Sr3HfTiO7 (I4mm), -1.2% biaxial strain in the (001) plane; r2SCAN meta-GGA; volume: 13.6 Å³/atom